DFT results

Formula & Theory & net change in energy since the start [eV] \\
\hline
Si: the Si(001) surface with 1 F added and 3 Si removed, structure fa6202 & r2SCAN meta-GGA & -0.05 \\
HfO2: monoclinic HfO2 with 1 Ti and 2 H added, and 1 Hf removed, structure ff66be & PBEsol & -1.36 \\
SiO2: α-quartz with 1 N, 2 Na and 2 H added, and 1 O removed, in charge state +1, structure 4c7ce9 & PBEsol & -2.43 \\
GaN: GaN with 2 Mg added, and 2 Ga and 1 N removed, in charge state −1, structure 9c34e3 & PBEsol & -0.88 \\
InAs: InAs with 4 As added, in charge state +1, structure 283eaa & PBEsol & 1.81 \\
In2O3: In2O3 with 1 N, 2 O and 1 H added, structure 5bd81a & PBEsol & -0.13 \\
SiC: 4H-SiC with 2 Al and 3 C added, and 2 Si removed, in charge state −1, structure 08fc70 & PBEsol & -8.01 \\
Al2O3: α-Al2O3 with 1 C, 1 N and 1 O added, and 2 Al removed, in charge state −1, structure db7217 & PBEsol & 1.40 \\
Cu: the Cu(111) surface with 1 Cu, 2 O and 1 S added, structure 043a04 & PBEsol & -0.44 \\
Ge: germanium with 2 O added and 1 Ge removed, in charge state −2, structure 028de8 & PBEsol & -0.08 \\